Computed values

Compound, Case, Theory, Remark, Length of the shortest carbon–carbon bond [angstrom], Longest C–C bond [angstrom], C-Ru bond distance [angstrom], Δz above the uppermost heavy atom of the adsorbate-free surface [angstrom]
bare W(110) surface, "C atom (in C8H10O2Ru; bonded to 3 C and Ru; one of 2 alike) of the adsorbed product of the step Ru(dmbd)(CO)3 → Ru(dmbd)(CO)2* + CO* (dmbd = 2,3-dimethylbutadiene), θ = 0.88 nm⁻²", r2SCAN+rVV10, the product may have lower forms, 1.42, 1.50, 2.21, 4.1